Calculated properties

Crystal & System & Functional & Remark & log10 of the reactive sticking probability at 300 °C, assuming no blocking by the layer \\
\hline
HCOOH(a) → HCO(a) + OH(a) on chlorine-precovered molybdenum (110) at 5.3 Cl nm⁻² & 1.12 nm² cell & harmonic transition-state theory on RPBE//rev-vdW-DF2 & the layer rearranges into a higher form than its reference, and a lower one may exist; any barrier to entering the layer is left out & -8.1 \\